Calculated properties

1. HfZrO4 in Pc, Y on Zr's site, polar orthorhombic phase, Hf and Zr in alternate (001) planes, charge -1: r²SCAN (remark: such values missed their lab check, which had only other elements) initial-state shift in Zr 3d core-electron binding energy (ΔCEBE) from its perfect-crystal value, for a single atom 3.5 Å from the defect center -0.18 eV